{"formula": "CrFePtPd", "sg": "Pmm2", "xc": "SevenNet-0 (machine-learned potential)", "maximum zone-centre vibrational frequency of the computational cell [cm^-1]": 197.4}
{"formula": "PdNiSi2", "sg": "Pmm2", "case": "ε = -2.25% along [001], all other strain components zero", "xc": "DFT (PBEsol)", "electronic density of states near the Fermi level (within about 0.4 eV) [states/eV per atom]": 0.267, "strain energy [meV per atom]": 7.812, "axial stress under uniaxial loading (tensile positive) [GPa]": -9.111}